DFT results

We ran DFT-HSE06 on ordered Hf0.5Ti0.5As0.5Sb0.5 [P3m1] (P3m1 ordering, 25% unlike pairs) (remark: doubtful: it includes the strain energy of another functional's geometry) and found that its formation energy is -0.79 eV/atom.
We ran MGGAC on Cd4GeSiO8 [P2/m] (+2.4% biaxial strain in the (010) plane, other dimensions held) and found that its hole mass (harmonic mean over directions) is 2.260 m_e.